When TaNbTe₈ (P422) is calculated with PET-OMAD-S (machine-learned potential) (remark: doubtful: the cell and its end members may not have kept one structure), the mixing energy relative to TaTe₄ and NbTe₄ in the P4/mcc structure is -1.269 meV/atom.
When the (100) face of ZrPt₂Si₂ (P4/nmm) (3.9 Å thick film) is calculated with HSE, the calculated energy gap is 0.00 eV.
We ran HSE on the neutral silicon vacancy (VSi) in PtPdSi (Pnma) (24-atom supercell, referenced to the pure elements) (remark: doubtful: it includes the strain energy of another functional's geometry) and found that its E_f is 3.07 eV.
We ran HSE on a gallium-on-lead substitution (GaPb) (site 2 of 2) in Pb₃O₄ (trilead tetraoxide) (Pbam) (substitution level 1/12) and found that its calculated largest gap near EF is 1.508 eV and its calculated E_LUMO − E_HOMO is 0.000 eV. In experiments on undoped Pb3O4 (red lead, P42/mbc), the band gap is 2.25 eV.
We ran r²SCAN on the (100) face of BaPtPdIn₂ (P4/nmm) (9.5 Å thick film) (remark: doubtful: the cells may differ in a second way, such as a distortion that only some of them made, so their differences needn't come from the stated change) and found that its surface formation energy is 0.75 J/m2.
We ran r²SCAN on a neutral strontium antisite on the cesium site (SrCs) in Cs₂SrMgBi₂ (P4̄m2) (simulation box of 24 atoms) and found that its mean radial displacement of the defect's first coordination shell (positive outward) is -0.063 Å and its maximum change in position of a host atom is 0.187 Å.
We ran HSE12s on a sheet of Ca3Cu2O4Br2 (I4/mmm) (2 layers) and found that its average DOS within approximately ±0.2 eV of the Fermi level is 0.110 states/eV per atom.
When HfTi₂Se₆ (P3̄1m) is calculated with HSE06+D3(BJ) (remark: doubtful: it includes the strain energy of another functional's geometry), the heat of formation is -1.34 eV per atom.
When Cs2K4I5Br (Amm2) is calculated with PET-OMat-S (machine-learned potential), the volume is 50.7 Å³ per atom.
We ran rMS-RPBEl on the (110) face of Fe₂PtAu (P4/mmm) (7.6 Å thick film) and found that its magnetic moment per atom is 1.63 μ_B/atom.
We ran optPBE-vdW on Y6C2N (C2/m) and found that its average DOS within approximately ±0.4 eV of the Fermi level is 0.800 states/eV per atom.
We ran HISS on Ge substituting for Si (6-fold site) in Ni3Si4 (R-3m) (1 in 16) and found that its average DOS within approximately ±0.4 eV of the Fermi level is 0.224 states/eV per atom.
We ran PET-MAD-S 1.6 (machine-learned potential) on Ba substituting for K in KGeTe3 (P-1) (1 in 6) and found that its substitution energy is -1.82 eV.
We ran HSE on a neutral selenium self-interstitial (Seᵢ) in Fr₂PdSe₂ (Immm) (simulation box of 40 atoms) and found that its maximum change in position of a host atom is 0.868 Å.
When the (110) face of TaMn (Pm3̄m) (8.6 Å thick film) is calculated with r2SCAN+rVV10, the surface formation energy is 3.27 J/m2.
When the (101) face of Pd₅Zn₄Al (P4/mmm) (9.0 Å thick film) is calculated with HISS (remark: doubtful: it includes the strain energy of another functional's geometry), the surface formation energy is 1.65 J/m2.